The reaction O-B(OMe)2* + H2O → O-B(OH)(OMe)* + MeOH (co-reactant's ligand exchange; following O-H* + B(OMe)3 → O-B(OMe)2* + MeOH; the grafted B is bonded to one O of the surface) on OH-terminated α-cristobalite SiO2(101) with 4.9 OH nm⁻² as single silanols (cell area 1.63 nm²) was studied in transition-state theory on rev-vdW-DF2//r2SCAN+rVV10 (remark: r2SCAN+rVV10 missed its lab check on barriers; a higher saddle may lie on the way; the products lie above the transition state), where its log10(kf/s⁻¹) at 300 °C starting from the adsorbed pre-reaction complex equals 5.9 and its log10(kf/s⁻¹) at 400 °C starting from the adsorbed pre-reaction complex equals 6.7.
The etch step (*Ge)GeBr3 → *GeBr + GeBr2(g) (GeBr2 leaving) on H-terminated Ge(111) (one H per surface Ge atom) (cell area 1.25 nm²) was studied in transition-state theory on RPBE//r2SCAN+rVV10 (remark: r2SCAN+rVV10 missed its lab check on barriers), where its decadic logarithm of the rate coefficient in s⁻¹ for passage over the barrier at 25 °C equals -1.0, its decadic logarithm of the rate coefficient in s⁻¹ for passage over the barrier at 250 °C equals 4.9 and its decadic logarithm of the rate coefficient in s⁻¹ for passage over the barrier at 600 °C equals 8.1.